Relaxed structures from a DFT study of these cases, among others:
- the reaction Y(CH3)* + F* + CH4(g) → Y(CH3)2* + HF(g) at the added Y atom (originally bonded to 6 F) on YF3(010) with one added YF3 unit
- the reaction Y(CH3)2* + F* → YF(CH3)2(g) at the added Y atom (originally bonded to 6 F) on YF3(010) with one added YF3 unit
- the reaction Y* + 3 F* → YF3(g) at the added Y atom (originally bonded to 6 F) on YF3(010) with one added YF3 unit
- the reaction Y* + 3 F* + 2 CH4(g) → YF(CH3)2(g) + 2 HF(g) at the added Y atom (originally bonded to 6 F) on YF3(010) with one added YF3 unit
- the etch reaction YF3(s) + 2 CH4(g) → YF(CH3)2(g) + 2 HF(g) of bulk YF3 (Pnma)
- the reaction Y(CH3)* + F* + Al(CH3)3(g) → Y(CH3)2* + AlF(CH3)2(g) at the added Y atom (originally bonded to 6 F) on YF3(010) with one added YF3 unit
- the reaction Y* + 3 F* + 2 Al(CH3)3(g) → YF(CH3)2(g) + 2 AlF(CH3)2(g) at the added Y atom (originally bonded to 6 F) on YF3(010) with one added YF3 unit
- the added Y atom (originally bonded to 6 F) carrying 1 CH3 (the surface has 1 F fewer) on YF3(010) with one added YF3 unit

They can include metastable forms and reference structures, such as a clean host or a free molecule. Learned potentials proposed many of the starting structures, and made any amorphous part.

A slab (C2F109H6Y37), relaxed in r2SCAN+rVV10 with the first 36 atoms held:
154
Lattice="13.0249 0 0 4.3416 12.7437 0 0 0 32.5" pbc="T T F"
F 1.567 1.014 6
F 5.909 1.014 6
F 10.25 1.014 6
F 4.946 4.2 6
F 9.287 4.2 6
F 13.629 4.2 6
F 5.909 7.386 6
F 10.25 7.386 6
F 14.592 7.386 6
F 4.946 10.572 6
F 9.287 10.572 6
F 13.629 10.572 6
F 3.89 0.137 7.216
F 8.231 0.137 7.216
F 12.573 0.137 7.216
F 2.623 3.323 7.216
F 6.965 3.323 7.216
F 11.306 3.323 7.216
F 3.889 6.509 7.216
F 8.231 6.509 7.216
F 12.573 6.509 7.216
F 6.965 9.695 7.216
F 11.306 9.695 7.216
F 15.648 9.695 7.216
Y 4.694 2.387 7.258
Y 9.035 2.386 7.258
Y 13.377 2.387 7.258
Y 6.161 5.572 7.258
Y 10.502 5.572 7.258
Y 14.844 5.572 7.258
Y 4.694 8.758 7.258
Y 9.035 8.758 7.258
Y 13.377 8.758 7.258
Y 6.161 11.944 7.258
Y 10.502 11.944 7.258
Y 14.844 11.944 7.258
F 1.615 1.055 8.561
F 5.965 1.061 8.577
F 10.3 1.059 8.572
F 4.899 4.249 8.573
F 9.239 4.239 8.584
F 13.578 4.242 8.571
F 5.964 7.422 8.58
F 10.303 7.431 8.57
F 14.64 7.424 8.569
F 4.894 10.615 8.567
F 9.238 10.614 8.571
F 13.574 10.617 8.57
F 8.165 2.147 9.416
F 12.503 2.136 9.388
F 3.809 2.158 9.368
F 2.699 5.325 9.39
F 7.037 5.32 9.416
F 11.379 5.333 9.385
F 3.814 8.505 9.376
F 8.17 8.508 9.402
F 12.506 8.516 9.385
F 7.039 11.695 9.379
F 11.374 11.706 9.401
F 15.719 11.7 9.383
Y 2.445 0.829 10.645
Y 6.816 0.843 10.702
Y 11.137 0.828 10.689
F 6.126 3.043 10.705
F 10.487 3.046 10.706
F 1.793 3.051 10.685
Y 4.076 4.043 10.685
Y 8.395 4.013 10.739
Y 12.727 4.015 10.679
F 4.721 6.231 10.688
F 9.055 6.238 10.714
F 13.405 6.228 10.685
Y 2.457 7.198 10.675
Y 6.809 7.188 10.72
Y 11.146 7.213 10.675
F 6.135 9.406 10.673
F 10.49 9.434 10.687
F 14.823 9.414 10.675
Y 4.052 10.375 10.667
Y 8.399 10.391 10.683
Y 12.738 10.394 10.682
F 4.723 12.595 10.682
F 9.069 12.608 10.688
F 13.401 12.605 10.676
F 3.841 2.121 11.882
F 8.139 2.144 12.034
F 12.527 2.116 11.967
F 2.707 5.325 11.984
F 7.018 5.304 12.022
F 11.359 5.342 11.957
F 3.828 8.485 11.956
F 8.154 8.541 11.99
F 12.527 8.512 11.966
F 7.035 11.7 11.963
F 11.397 11.72 12.002
F 15.725 11.677 11.956
F 10.294 1.026 12.791
F 1.702 1.089 12.79
F 9.223 4.243 12.848
F 13.54 4.257 12.783
F 5.96 7.404 12.838
F 14.671 7.43 12.797
F 10.322 7.482 12.779
F 4.904 10.58 12.765
F 9.267 10.637 12.803
F 13.579 10.622 12.788
F 5.955 1.042 12.861
F 4.886 4.192 12.912
F 12.67 0.093 14.046
Y 4.468 2.271 13.985
Y 13.356 2.374 14.093
F 2.535 3.332 14.064
F 11.329 3.323 14.11
Y 10.52 5.613 14.081
Y 14.816 5.578 14.105
F 12.595 6.526 14.133
F 8.243 6.581 14.112
Y 4.67 8.742 14.088
Y 9.043 8.785 14.11
Y 13.392 8.766 14.103
F 11.337 9.732 14.136
F 15.638 9.669 14.107
Y 6.144 11.921 14.083
Y 10.56 11.93 14.127
Y 14.897 11.918 14.093
F 3.916 0.059 14.158
F 8.259 0.115 14.235
F 6.989 9.742 14.165
Y 9.129 2.378 14.257
F 6.965 3.339 14.296
Y 6.219 5.569 14.28
F 3.91 6.382 14.261
F 1.626 1.029 15.328
F 10.538 0.964 15.306
F 10.278 7.432 15.349
F 4.9 10.571 15.329
F 13.618 4.192 15.359
F 9.443 4.304 15.397
F 14.605 7.397 15.362
F 5.859 7.506 15.384
F 9.352 10.592 15.392
F 13.667 10.559 15.364
F 5.769 1.177 15.497
F 4.767 3.776 15.565
F 8.313 2.048 16.277
H 7.451 6.337 16.552
Y 6.5 3.009 16.773
C 7.053 5.345 16.768
H 7.923 4.869 17.263
H 6.302 5.523 17.559
C 5.733 2.529 18.942
H 5.605 1.457 19.143
H 4.764 2.996 19.164
H 6.422 2.897 19.714

A slab (C2F109H6Y37), relaxed in r2SCAN+rVV10 with the first 36 atoms held:
154
Lattice="13.0249 0 0 4.3416 12.7437 0 0 0 32.5" pbc="T T F"
F 1.567 1.014 6
F 5.909 1.014 6
F 10.25 1.014 6
F 4.946 4.2 6
F 9.287 4.2 6
F 13.629 4.2 6
F 5.909 7.386 6
F 10.25 7.386 6
F 14.592 7.386 6
F 4.946 10.572 6
F 9.287 10.572 6
F 13.629 10.572 6
F 3.89 0.137 7.216
F 8.231 0.137 7.216
F 12.573 0.137 7.216
F 2.623 3.323 7.216
F 6.965 3.323 7.216
F 11.306 3.323 7.216
F 3.889 6.509 7.216
F 8.231 6.509 7.216
F 12.573 6.509 7.216
F 6.965 9.695 7.216
F 11.306 9.695 7.216
F 15.648 9.695 7.216
Y 4.694 2.387 7.258
Y 9.035 2.386 7.258
Y 13.377 2.387 7.258
Y 6.161 5.572 7.258
Y 10.502 5.572 7.258
Y 14.844 5.572 7.258
Y 4.694 8.758 7.258
Y 9.035 8.758 7.258
Y 13.377 8.758 7.258
Y 6.161 11.944 7.258
Y 10.502 11.944 7.258
Y 14.844 11.944 7.258
F 1.615 1.054 8.561
F 5.965 1.061 8.577
F 10.299 1.058 8.572
F 4.899 4.249 8.573
F 9.239 4.239 8.584
F 13.578 4.242 8.571
F 5.964 7.422 8.58
F 10.303 7.431 8.57
F 14.64 7.424 8.569
F 4.894 10.615 8.567
F 9.238 10.614 8.571
F 13.574 10.617 8.57
F 8.165 2.147 9.416
F 12.503 2.136 9.388
F 3.809 2.158 9.368
F 2.699 5.325 9.39
F 7.037 5.32 9.416
F 11.379 5.333 9.385
F 3.814 8.505 9.376
F 8.17 8.508 9.403
F 12.506 8.516 9.385
F 7.039 11.695 9.379
F 11.373 11.706 9.401
F 15.719 11.699 9.383
Y 2.446 0.829 10.645
Y 6.817 0.843 10.702
Y 11.137 0.828 10.688
F 6.126 3.044 10.705
F 10.487 3.046 10.707
F 1.794 3.051 10.685
Y 4.076 4.043 10.685
Y 8.395 4.013 10.739
Y 12.727 4.015 10.679
F 4.721 6.231 10.689
F 9.055 6.238 10.714
F 13.405 6.228 10.685
Y 2.457 7.198 10.675
Y 6.809 7.188 10.721
Y 11.146 7.213 10.675
F 6.135 9.406 10.674
F 10.49 9.434 10.688
F 14.823 9.414 10.676
Y 4.052 10.375 10.667
Y 8.399 10.391 10.683
Y 12.738 10.394 10.682
F 4.723 12.594 10.682
F 9.069 12.608 10.689
F 13.401 12.605 10.676
F 3.842 2.121 11.882
F 8.139 2.144 12.034
F 12.527 2.115 11.967
F 2.707 5.325 11.984
F 7.018 5.305 12.022
F 11.359 5.342 11.957
F 3.829 8.485 11.955
F 8.154 8.541 11.991
F 12.526 8.512 11.966
F 7.035 11.7 11.962
F 11.397 11.72 12.001
F 15.724 11.677 11.956
F 10.294 1.026 12.791
F 1.703 1.089 12.79
F 9.223 4.243 12.848
F 13.54 4.257 12.783
F 5.961 7.405 12.839
F 14.671 7.43 12.797
F 10.322 7.482 12.78
F 4.904 10.58 12.765
F 9.267 10.637 12.804
F 13.579 10.622 12.788
F 5.955 1.042 12.862
F 4.886 4.193 12.912
F 12.67 0.093 14.046
Y 4.468 2.272 13.985
Y 13.356 2.374 14.093
F 2.535 3.332 14.065
F 11.329 3.322 14.11
Y 10.521 5.613 14.081
Y 14.816 5.578 14.105
F 12.596 6.526 14.133
F 8.243 6.581 14.116
Y 4.669 8.743 14.088
Y 9.042 8.785 14.111
Y 13.391 8.766 14.103
F 11.336 9.732 14.137
F 15.638 9.669 14.107
Y 6.144 11.921 14.084
Y 10.559 11.929 14.128
Y 14.896 11.918 14.093
F 3.916 0.059 14.159
F 8.259 0.115 14.236
F 6.989 9.742 14.166
Y 9.129 2.378 14.257
F 6.965 3.339 14.297
Y 6.218 5.569 14.281
F 3.91 6.382 14.262
F 1.625 1.029 15.328
F 10.538 0.964 15.306
F 10.279 7.432 15.349
F 4.9 10.571 15.329
F 13.618 4.192 15.359
F 9.445 4.303 15.398
F 14.605 7.397 15.362
F 5.858 7.508 15.385
F 9.351 10.592 15.393
F 13.667 10.559 15.365
F 5.769 1.177 15.497
F 4.767 3.776 15.565
F 8.314 2.048 16.277
H 7.427 6.346 16.572
Y 6.5 3.008 16.774
C 7.052 5.342 16.77
H 7.935 4.869 17.243
H 6.306 5.489 17.573
C 5.739 2.523 18.943
H 5.651 1.449 19.15
H 4.753 2.955 19.16
H 6.411 2.922 19.716

A slab (C2F109H6Y37), relaxed in r2SCAN+rVV10 with the first 36 atoms held:
154
Lattice="13.0249 0 0 4.3416 12.7437 0 0 0 32.5" pbc="T T F"
F 1.567 1.014 6
F 5.909 1.014 6
F 10.25 1.014 6
F 4.946 4.2 6
F 9.287 4.2 6
F 13.629 4.2 6
F 5.909 7.386 6
F 10.25 7.386 6
F 14.592 7.386 6
F 4.946 10.572 6
F 9.287 10.572 6
F 13.629 10.572 6
F 3.89 0.137 7.216
F 8.231 0.137 7.216
F 12.573 0.137 7.216
F 2.623 3.323 7.216
F 6.965 3.323 7.216
F 11.306 3.323 7.216
F 3.889 6.509 7.216
F 8.231 6.509 7.216
F 12.573 6.509 7.216
F 6.965 9.695 7.216
F 11.306 9.695 7.216
F 15.648 9.695 7.216
Y 4.694 2.387 7.258
Y 9.035 2.386 7.258
Y 13.377 2.387 7.258
Y 6.161 5.572 7.258
Y 10.502 5.572 7.258
Y 14.844 5.572 7.258
Y 4.694 8.758 7.258
Y 9.035 8.758 7.258
Y 13.377 8.758 7.258
Y 6.161 11.944 7.258
Y 10.502 11.944 7.258
Y 14.844 11.944 7.258
F 1.617 1.058 8.565
F 5.962 1.062 8.58
F 10.298 1.06 8.572
F 4.901 4.245 8.581
F 9.238 4.236 8.581
F 13.578 4.244 8.571
F 5.966 7.425 8.574
F 10.3 7.429 8.571
F 14.642 7.424 8.569
F 4.894 10.614 8.566
F 9.238 10.615 8.571
F 13.574 10.617 8.568
F 8.155 2.145 9.418
F 12.502 2.14 9.388
F 3.811 2.161 9.38
F 2.7 5.321 9.394
F 7.04 5.32 9.404
F 11.374 5.332 9.383
F 3.821 8.502 9.379
F 8.172 8.513 9.395
F 12.504 8.513 9.382
F 7.04 11.699 9.382
F 11.374 11.706 9.4
F 15.719 11.697 9.379
Y 2.455 0.834 10.658
Y 6.808 0.835 10.711
Y 11.141 0.825 10.683
F 10.476 3.043 10.699
F 1.793 3.055 10.696
F 6.124 3.051 10.728
Y 4.067 4.033 10.707
Y 8.392 4.008 10.723
Y 12.722 4.02 10.676
F 4.727 6.225 10.694
F 9.045 6.237 10.711
F 13.399 6.23 10.685
Y 2.457 7.2 10.675
Y 6.814 7.199 10.691
Y 11.143 7.213 10.678
F 6.138 9.411 10.667
F 10.489 9.43 10.685
F 14.825 9.411 10.666
Y 4.054 10.377 10.667
Y 8.403 10.395 10.686
Y 12.741 10.39 10.68
F 4.722 12.597 10.68
F 9.071 12.607 10.687
F 13.402 12.606 10.677
F 3.854 2.122 11.914
F 8.127 2.142 12.042
F 12.513 2.132 11.968
F 2.704 5.334 11.982
F 6.996 5.304 12
F 11.335 5.335 11.954
F 3.82 8.493 11.963
F 8.161 8.539 11.982
F 12.527 8.505 11.963
F 7.042 11.701 11.965
F 11.404 11.702 11.994
F 15.72 11.673 11.95
F 10.304 1.036 12.777
F 1.673 1.073 12.778
F 9.189 4.241 12.836
F 13.51 4.278 12.783
F 5.959 7.438 12.795
F 14.669 7.423 12.797
F 10.325 7.477 12.783
F 4.906 10.584 12.766
F 9.272 10.636 12.807
F 13.589 10.601 12.785
F 5.959 1.005 12.873
F 4.842 4.229 13.003
F 12.66 0.084 14.037
F 2.529 3.319 13.959
Y 4.521 2.256 14.069
Y 13.351 2.377 14.08
Y 10.5 5.605 14.085
Y 14.824 5.563 14.097
F 12.587 6.512 14.142
F 8.256 6.584 14.082
Y 4.684 8.759 14.097
Y 9.043 8.787 14.114
Y 13.395 8.751 14.105
F 11.339 9.704 14.139
F 15.648 9.667 14.125
F 6.993 9.758 14.149
Y 6.145 11.933 14.084
Y 10.586 11.906 14.137
Y 14.895 11.914 14.087
F 3.903 0.071 14.185
F 8.299 0.091 14.196
Y 9.111 2.361 14.23
F 11.3 3.356 14.153
Y 6.243 5.631 14.181
F 6.778 3.26 14.314
F 3.934 6.411 14.273
F 1.587 1.036 15.331
F 10.546 0.978 15.279
F 5.954 7.52 15.338
F 4.913 10.576 15.339
F 13.651 4.171 15.359
F 9.283 4.322 15.351
F 10.265 7.417 15.352
F 14.609 7.377 15.36
F 9.359 10.577 15.397
F 13.661 10.552 15.36
F 5.876 1.011 15.518
H 3.771 4.362 16.106
F 8.324 2.008 16.223
H 3.133 2.736 16.242
F 6.524 4.985 16.245
C 4.06 3.321 16.313
Y 6.495 2.897 16.815
H 4.231 3.331 17.406
C 6.354 2.63 19.142
H 5.843 1.701 19.43
H 7.354 2.572 19.594
H 5.83 3.436 19.671

A slab (C2F109H6Y37), relaxed in r2SCAN+rVV10 with the first 36 atoms held:
154
Lattice="13.0249 0 0 4.3416 12.7437 0 0 0 32.5" pbc="T T F"
F 1.567 1.014 6
F 5.909 1.014 6
F 10.25 1.014 6
F 4.946 4.2 6
F 9.287 4.2 6
F 13.629 4.2 6
F 5.909 7.386 6
F 10.25 7.386 6
F 14.592 7.386 6
F 4.946 10.572 6
F 9.287 10.572 6
F 13.629 10.572 6
F 3.89 0.137 7.216
F 8.231 0.137 7.216
F 12.573 0.137 7.216
F 2.623 3.323 7.216
F 6.965 3.323 7.216
F 11.306 3.323 7.216
F 3.889 6.509 7.216
F 8.231 6.509 7.216
F 12.573 6.509 7.216
F 6.965 9.695 7.216
F 11.306 9.695 7.216
F 15.648 9.695 7.216
Y 4.694 2.387 7.258
Y 9.035 2.386 7.258
Y 13.377 2.387 7.258
Y 6.161 5.572 7.258
Y 10.502 5.572 7.258
Y 14.844 5.572 7.258
Y 4.694 8.758 7.258
Y 9.035 8.758 7.258
Y 13.377 8.758 7.258
Y 6.161 11.944 7.258
Y 10.502 11.944 7.258
Y 14.844 11.944 7.258
F 1.612 1.054 8.561
F 5.964 1.061 8.578
F 10.3 1.059 8.572
F 9.241 4.237 8.586
F 13.577 4.242 8.572
F 4.897 4.25 8.571
F 5.966 7.424 8.577
F 10.302 7.431 8.571
F 14.639 7.424 8.57
F 4.894 10.615 8.566
F 9.238 10.614 8.571
F 13.574 10.617 8.57
F 8.165 2.146 9.416
F 12.501 2.135 9.392
F 3.806 2.158 9.365
F 2.697 5.326 9.39
F 7.04 5.318 9.414
F 11.379 5.334 9.385
F 3.815 8.503 9.375
F 8.175 8.51 9.4
F 12.504 8.516 9.386
F 7.04 11.696 9.381
F 11.371 11.705 9.406
F 15.721 11.702 9.382
Y 2.443 0.83 10.646
Y 6.816 0.845 10.706
Y 11.127 0.83 10.693
F 6.124 3.046 10.7
F 10.485 3.047 10.707
F 1.79 3.051 10.687
Y 4.072 4.042 10.68
Y 8.398 4.005 10.747
Y 12.723 4.015 10.681
F 4.725 6.229 10.687
F 9.054 6.237 10.717
F 13.4 6.228 10.689
Y 2.455 7.199 10.678
Y 6.816 7.191 10.705
Y 11.145 7.213 10.678
F 6.139 9.408 10.666
F 10.493 9.438 10.689
F 14.821 9.413 10.674
Y 4.056 10.374 10.663
Y 8.403 10.393 10.686
Y 12.737 10.394 10.682
F 4.725 12.594 10.687
F 9.072 12.606 10.69
F 13.4 12.601 10.671
F 3.848 2.119 11.876
F 15.721 11.671 11.945
F 8.127 2.14 12.034
F 12.515 2.116 11.974
F 2.704 5.323 11.984
F 7.017 5.309 12.016
F 11.345 5.338 11.958
F 3.826 8.486 11.955
F 8.157 8.544 11.988
F 12.527 8.514 11.969
F 7.042 11.703 11.966
F 11.41 11.727 12.017
F 10.267 1.018 12.797
F 1.711 1.094 12.79
F 13.528 4.259 12.786
F 5.963 7.419 12.813
F 14.666 7.427 12.797
F 10.325 7.488 12.781
F 4.911 10.573 12.76
F 9.273 10.638 12.81
F 13.577 10.625 12.79
F 5.951 1.032 12.871
F 4.888 4.191 12.898
F 9.209 4.228 12.87
F 12.69 0.073 14.003
Y 4.463 2.269 13.983
F 2.523 3.325 14.043
Y 13.346 2.371 14.095
F 11.316 3.332 14.14
Y 10.509 5.614 14.086
Y 14.815 5.573 14.105
F 12.595 6.521 14.133
F 8.251 6.581 14.104
Y 4.68 8.743 14.091
Y 9.039 8.782 14.119
Y 13.391 8.763 14.106
F 11.345 9.74 14.146
F 15.644 9.661 14.1
Y 6.147 11.922 14.081
Y 10.562 11.928 14.139
Y 14.921 11.903 14.071
F 3.922 0.059 14.182
Y 6.212 5.594 14.223
F 3.916 6.402 14.242
F 6.99 9.748 14.163
F 8.254 0.151 14.319
Y 9.113 2.384 14.331
F 6.964 3.3 14.307
F 1.606 1.024 15.33
F 10.639 0.956 15.266
F 10.288 7.44 15.346
F 4.895 10.575 15.327
F 13.624 4.185 15.362
F 9.417 4.326 15.419
F 14.606 7.393 15.362
F 5.902 7.502 15.358
F 9.354 10.591 15.399
F 13.686 10.565 15.361
F 5.782 1.193 15.524
F 4.72 3.77 15.536
F 6.817 5.11 16.267
Y 6.476 3.044 16.766
H 9.613 1.646 16.892
C 8.595 2.027 16.927
H 8.037 1.218 17.437
H 8.675 2.847 17.671
C 5.538 2.763 18.902
H 4.623 3.354 19.038
H 5.26 1.723 19.121
H 6.213 3.065 19.714
